Relaxed structures from a DFT study of atomic Si adsorbed on Ru/Si-terminated CsCl-type RuSi(110) precovered with 6.2 C per nm²

They can include metastable forms and reference structures, such as a clean host or a free molecule. Learned potentials proposed many of the starting structures, and made any amorphous part.

A slab (C6Ru32Si33), relaxed in rev-vdW-DF2 with the first 32 atoms held:
71
Lattice="10.1525 0 0 -3.3842 9.5719 0 0 0 22.5" pbc="T T F"
Ru 0.846 1.196 6
Si 3.384 1.196 6
Ru 5.922 1.196 6
Si 8.46 1.196 6
Si 0 3.59 6
Ru 2.538 3.59 6
Si 5.076 3.59 6
Ru 7.614 3.59 6
Ru -0.846 5.982 6
Si 1.692 5.982 6
Ru 4.23 5.982 6
Si 6.768 5.982 6
Si -1.692 8.375 6
Ru 0.846 8.375 6
Si 3.384 8.375 6
Ru 5.922 8.375 6
Si 0 0 8.072
Ru 2.538 0 8.072
Si 5.076 0 8.072
Ru 7.614 0 8.072
Ru -0.846 2.393 8.072
Si 1.692 2.393 8.072
Ru 4.23 2.393 8.072
Si 6.768 2.393 8.072
Si -1.692 4.786 8.072
Ru 0.846 4.786 8.072
Si 3.384 4.786 8.072
Ru 5.922 4.786 8.072
Ru -2.538 7.179 8.072
Si 0 7.179 8.072
Ru 2.538 7.179 8.072
Si 5.076 7.179 8.072
Ru 0.851 1.194 10.082
Ru 5.924 1.165 10.064
Si 5.127 3.542 10.127
Ru 2.57 3.583 10.076
Ru 7.633 3.584 10.108
Ru -0.924 5.978 10.106
Si 1.729 6.019 10.137
Ru 4.238 5.993 10.141
Ru 0.812 8.33 10.053
Si -1.689 8.41 10.117
Ru 5.925 8.383 10.083
Si 3.422 1.164 10.156
Si 8.452 1.219 10.204
Si -0.013 3.558 10.16
Si 6.75 5.922 10.186
Si 3.373 8.419 10.158
Ru 0.839 4.86 12.001
Ru 4.285 2.469 12.147
Ru 7.455 7.196 12.149
Ru 2.508 7.302 12.11
Si 4.987 7.323 12.115
Ru -0.824 9.553 12.085
Ru 7.633 0.009 12.164
Ru -0.735 2.382 12.179
Si 0.041 7.215 12.157
Si 6.775 9.548 12.201
C 2.507 3.607 12.268
Ru 5.784 4.776 12.256
Si 1.555 2.063 12.364
Si 3.399 5.193 12.431
C -1.037 5.83 12.357
Si 8.081 4.412 12.702
C 0.91 8.55 12.931
Si 5.264 0.475 12.985
C 5.826 2.992 13.169
C 8.675 3.157 13.874
C 6.793 0.378 13.976
Si 7.266 2.088 13.985
Si 6.369 6.27 14.082

A slab (C6Ru32Si33), relaxed in rev-vdW-DF2 with the first 32 atoms held:
71
Lattice="10.1525 0 0 -3.3842 9.5719 0 0 0 22.5" pbc="T T F"
Ru 0.846 1.196 6
Si 3.384 1.196 6
Ru 5.922 1.196 6
Si 8.46 1.196 6
Si 0 3.59 6
Ru 2.538 3.59 6
Si 5.076 3.59 6
Ru 7.614 3.59 6
Ru -0.846 5.982 6
Si 1.692 5.982 6
Ru 4.23 5.982 6
Si 6.768 5.982 6
Si -1.692 8.375 6
Ru 0.846 8.375 6
Si 3.384 8.375 6
Ru 5.922 8.375 6
Si 0 0 8.072
Ru 2.538 0 8.072
Si 5.076 0 8.072
Ru 7.614 0 8.072
Ru -0.846 2.393 8.072
Si 1.692 2.393 8.072
Ru 4.23 2.393 8.072
Si 6.768 2.393 8.072
Si -1.692 4.786 8.072
Ru 0.846 4.786 8.072
Si 3.384 4.786 8.072
Ru 5.922 4.786 8.072
Ru -2.538 7.179 8.072
Si 0 7.179 8.072
Ru 2.538 7.179 8.072
Si 5.076 7.179 8.072
Ru 0.828 8.334 10.049
Ru 0.856 1.186 10.064
Ru 5.899 1.159 10.061
Ru 2.551 3.536 10.108
Si 0.026 3.605 10.119
Ru 7.628 3.597 10.077
Ru -0.885 5.993 10.082
Ru 4.201 5.969 10.094
Si 6.777 6.005 10.132
Si 3.392 8.411 10.148
Ru 5.888 8.35 10.062
Si 3.441 1.222 10.171
Si 8.454 1.207 10.193
Si 5.092 3.559 10.166
Si 1.731 5.958 10.169
Si -1.742 8.383 10.167
Ru -0.799 2.364 12.146
Ru 5.862 4.775 12.115
Ru 0.781 4.872 12.056
Ru 7.576 7.214 12.115
Ru 2.493 7.315 12.125
Ru -0.745 9.555 12.063
Ru 7.724 0.046 12.155
C 0.95 1.163 12.194
Si 0.067 7.305 12.192
Ru 4.248 2.505 12.276
Si 8.193 4.411 12.341
C 4.172 5.982 12.299
Si 5.251 7.458 12.284
Si 5.418 0.462 12.424
Si 1.714 2.793 12.549
C -0.997 5.916 12.572
Si 6.78 9.308 12.932
C 0.991 8.668 12.954
C 5.983 3.186 13.116
Si 2.868 5.023 13.161
Si 7.38 2.023 13.386
C 3.127 3.25 13.669
Si 9.043 0.977 14.591

A slab (C6Ru32Si33), relaxed in rev-vdW-DF2 with the first 32 atoms held:
71
Lattice="10.1525 0 0 -3.3842 9.5719 0 0 0 22.5" pbc="T T F"
Ru 0.846 1.196 6
Si 3.384 1.196 6
Ru 5.922 1.196 6
Si 8.46 1.196 6
Si 0 3.59 6
Ru 2.538 3.59 6
Si 5.076 3.59 6
Ru 7.614 3.59 6
Ru -0.846 5.982 6
Si 1.692 5.982 6
Ru 4.23 5.982 6
Si 6.768 5.982 6
Si -1.692 8.375 6
Ru 0.846 8.375 6
Si 3.384 8.375 6
Ru 5.922 8.375 6
Si 0 0 8.072
Ru 2.538 0 8.072
Si 5.076 0 8.072
Ru 7.614 0 8.072
Ru -0.846 2.393 8.072
Si 1.692 2.393 8.072
Ru 4.23 2.393 8.072
Si 6.768 2.393 8.072
Si -1.692 4.786 8.072
Ru 0.846 4.786 8.072
Si 3.384 4.786 8.072
Ru 5.922 4.786 8.072
Ru -2.538 7.179 8.072
Si 0 7.179 8.072
Ru 2.538 7.179 8.072
Si 5.076 7.179 8.072
Ru 0.798 1.216 10.076
Si 3.398 1.186 10.136
Ru 5.927 1.18 10.067
Si 5.135 3.546 10.119
Ru 2.511 3.615 10.088
Ru 7.646 3.591 10.064
Ru -0.844 6.039 10.061
Ru 5.953 8.329 10.098
Si -1.705 8.381 10.103
Ru 0.866 8.394 10.062
Si 3.401 8.402 10.129
Si 8.443 1.226 10.18
Si -0.047 3.589 10.22
Ru 4.293 5.939 10.156
Si 6.806 5.899 10.225
Si 1.687 5.992 10.173
Ru 2.45 0.02 12.047
Ru 4.222 2.47 12.104
Ru 0.723 4.856 12.11
Ru 2.575 7.229 12.083
Si 5.032 7.275 12.138
Ru 4.264 9.519 12.12
Ru 9.297 2.357 12.217
Si -0.21 7.047 12.212
Ru 7.542 7.095 12.172
Si 6.749 9.492 12.191
Si 1.451 2.105 12.347
C 2.449 3.619 12.271
Ru 5.905 4.618 12.311
C 0.867 8.451 12.296
Si 3.491 5.114 12.386
Si 5.092 0.402 12.749
C 5.84 2.825 13.111
C -0.949 5.715 13.142
Si 8.098 4.333 13.289
C 6.539 0.097 13.808
Si 7.174 1.766 13.913
C 8.621 2.786 14.074
Si 6.204 6.266 14.076

A slab (C6Ru32Si33), relaxed in rev-vdW-DF2 with the first 32 atoms held:
71
Lattice="10.1525 0 0 -3.3842 9.5719 0 0 0 22.5" pbc="T T F"
Ru 0.846 1.196 6
Si 3.384 1.196 6
Ru 5.922 1.196 6
Si 8.46 1.196 6
Si 0 3.59 6
Ru 2.538 3.59 6
Si 5.076 3.59 6
Ru 7.614 3.59 6
Ru -0.846 5.982 6
Si 1.692 5.982 6
Ru 4.23 5.982 6
Si 6.768 5.982 6
Si -1.692 8.375 6
Ru 0.846 8.375 6
Si 3.384 8.375 6
Ru 5.922 8.375 6
Si 0 0 8.072
Ru 2.538 0 8.072
Si 5.076 0 8.072
Ru 7.614 0 8.072
Ru -0.846 2.393 8.072
Si 1.692 2.393 8.072
Ru 4.23 2.393 8.072
Si 6.768 2.393 8.072
Si -1.692 4.786 8.072
Ru 0.846 4.786 8.072
Si 3.384 4.786 8.072
Ru 5.922 4.786 8.072
Ru -2.538 7.179 8.072
Si 0 7.179 8.072
Ru 2.538 7.179 8.072
Si 5.076 7.179 8.072
Ru 0.829 1.197 10.091
Ru 5.923 1.181 10.065
Si 5.1 3.527 10.147
Ru 2.563 3.626 10.055
Ru 7.64 3.605 10.076
Si 1.694 5.946 10.13
Ru 4.264 5.995 10.067
Si 6.764 5.962 10.114
Ru 0.829 8.42 10.126
Si 3.404 8.403 10.125
Ru 5.942 8.367 10.092
Si 8.431 1.235 10.169
Si 3.425 1.257 10.175
Si -0.013 3.527 10.162
Ru -0.861 5.974 10.161
Si -1.678 8.386 10.173
Ru 2.563 7.188 12.01
Si 10.132 0.007 12.07
Ru 0.809 4.587 12.111
Ru 5.847 4.738 12.101
Ru 4.223 9.536 12.136
Ru 2.499 0.079 12.176
Ru 9.313 2.28 12.212
Ru 4.154 2.504 12.186
Si 3.132 4.723 12.227
Si 0.266 6.958 12.15
Ru 7.591 7.225 12.172
Si 8.135 4.333 12.395
C 4.277 6.066 12.427
Si 5.317 7.509 12.388
C 0.947 8.568 12.417
C -0.995 5.797 12.545
Si 5.161 0.521 12.889
Si 1.366 2.001 12.942
C 5.941 3.03 12.972
C 2.362 3.451 13.242
Si 7.43 2.073 13.617
C 6.717 0.402 13.85
Si -1.972 8.62 14.065

A slab (C6Ru32Si33), relaxed in rev-vdW-DF2 with the first 32 atoms held:
71
Lattice="10.1525 0 0 -3.3842 9.5719 0 0 0 22.5" pbc="T T F"
Ru 0.846 1.196 6
Si 3.384 1.196 6
Ru 5.922 1.196 6
Si 8.46 1.196 6
Si 0 3.59 6
Ru 2.538 3.59 6
Si 5.076 3.59 6
Ru 7.614 3.59 6
Ru -0.846 5.982 6
Si 1.692 5.982 6
Ru 4.23 5.982 6
Si 6.768 5.982 6
Si -1.692 8.375 6
Ru 0.846 8.375 6
Si 3.384 8.375 6
Ru 5.922 8.375 6
Si 0 0 8.072
Ru 2.538 0 8.072
Si 5.076 0 8.072
Ru 7.614 0 8.072
Ru -0.846 2.393 8.072
Si 1.692 2.393 8.072
Ru 4.23 2.393 8.072
Si 6.768 2.393 8.072
Si -1.692 4.786 8.072
Ru 0.846 4.786 8.072
Si 3.384 4.786 8.072
Ru 5.922 4.786 8.072
Ru -2.538 7.179 8.072
Si 0 7.179 8.072
Ru 2.538 7.179 8.072
Si 5.076 7.179 8.072
Ru 0.812 8.339 10.033
Ru 0.863 1.199 10.062
Ru 5.932 1.171 10.063
Si 5.121 3.546 10.131
Si 0.014 3.587 10.145
Ru 2.572 3.579 10.089
Ru 7.629 3.585 10.13
Ru -0.9 5.972 10.092
Si 1.695 5.992 10.137
Ru 4.255 5.971 10.125
Si -1.69 8.399 10.112
Ru 5.908 8.38 10.106
Si 3.453 1.212 10.184
Si 8.415 1.179 10.222
Si 6.754 5.926 10.174
Si 3.355 8.406 10.165
Ru 0.859 4.781 12.054
Ru 2.47 7.25 12.086
Si 4.936 7.232 12.129
Ru 7.506 7.187 12.122
Ru -0.769 9.544 12.061
C 0.914 1.217 12.203
Ru -0.782 2.402 12.152
Ru 4.287 2.538 12.189
Si 3.248 4.948 12.206
Si 0.043 7.312 12.164
Ru 4.224 9.529 12.214
Ru 5.782 4.829 12.305
Si 1.948 2.721 12.422
C -0.948 5.874 12.36
Si 6.58 9.332 12.354
Si 8.107 4.487 12.63
C 0.984 8.606 12.94
Si 5.226 0.572 13.142
C 5.81 3.1 13.288
C 8.685 3.236 13.812
C 6.827 0.466 14
Si 7.271 2.181 14.01
Si 6.415 6.319 14.099

A slab (C6Ru32Si32), relaxed in rev-vdW-DF2 with the first 32 atoms held:
70
Lattice="10.1525 0 0 -3.3842 9.5719 0 0 0 22.5" pbc="T T F"
Ru 0.846 1.196 6
Si 3.384 1.196 6
Ru 5.922 1.196 6
Si 8.46 1.196 6
Si 0 3.59 6
Ru 2.538 3.59 6
Si 5.076 3.59 6
Ru 7.614 3.59 6
Ru -0.846 5.982 6
Si 1.692 5.982 6
Ru 4.23 5.982 6
Si 6.768 5.982 6
Si -1.692 8.375 6
Ru 0.846 8.375 6
Si 3.384 8.375 6
Ru 5.922 8.375 6
Si 0 0 8.072
Ru 2.538 0 8.072
Si 5.076 0 8.072
Ru 7.614 0 8.072
Ru -0.846 2.393 8.072
Si 1.692 2.393 8.072
Ru 4.23 2.393 8.072
Si 6.768 2.393 8.072
Si -1.692 4.786 8.072
Ru 0.846 4.786 8.072
Si 3.384 4.786 8.072
Ru 5.922 4.786 8.072
Ru -2.538 7.179 8.072
Si 0 7.179 8.072
Ru 2.538 7.179 8.072
Si 5.076 7.179 8.072
Ru 0.819 8.335 10.036
Ru 0.886 1.218 10.104
Ru 5.888 1.155 10.064
Si 5.093 3.547 10.138
Si 0.032 3.587 10.132
Ru 2.591 3.609 10.101
Ru 7.633 3.59 10.07
Ru -0.902 5.995 10.075
Ru 4.22 6.011 10.072
Si 6.756 6.006 10.125
Si 3.391 8.397 10.132
Ru 5.937 8.415 10.083
Si 3.426 1.229 10.185
Si 8.427 1.208 10.171
Si 1.702 5.967 10.154
Si -1.699 8.371 10.163
Ru 0.716 4.819 12.05
Ru -0.808 2.37 12.149
Ru 5.851 4.753 12.082
Ru 7.532 7.139 12.107
Ru 2.491 7.316 12.076
Ru -0.719 9.539 12.075
Ru 4.301 9.534 12.128
Si 0.066 7.248 12.209
Si 6.711 9.331 12.235
C 1.036 1.213 12.298
Ru 4.258 2.451 12.298
C 4.14 5.982 12.263
Si 8.153 4.392 12.361
Si 5.37 0.379 12.483
Si 2.941 4.68 12.626
C -1.015 5.884 12.633
Si 5.237 7.4 12.604
C 6.012 3.067 12.986
C 0.962 8.582 13.033
Si 1.331 2.802 13.183
Si 7.412 1.927 13.345
C 3.078 3.129 13.661
